Simulation summary

Q: What does ωB97M(2) with measured sublimation enthalpies give for the reaction MoCl4(g) + 4 SiH(CH3)3(g) → Mo(s) + 4 SiCl(CH3)3(g) + 2 H2(g) (remark: the same calculation in ωB97M-V missed its lab check)?
A: The reaction enthalpy at 298 K is -4.51 eV.

Task: estimate the ωB97M-V with measured sublimation enthalpies result for the reaction Ru(PF3)5(g) + 5/2 O2(g) → Ru(s) + 5 POF3(g) (remark: this method missed its lab check).
Answer: reaction enthalpy at 298 K -12.37 eV

Q: What does ωB97M-V with measured sublimation enthalpies give for the reaction Rh(CH2CHCH2)(CO)2(g) + 2 H2O(g) → Rh(s) + 2 CO2(g) + 3/2 C2H2(g) + 3 H2(g) (remark: this method missed its lab check)?
A: The reaction enthalpy at 298 K is 2.25 eV.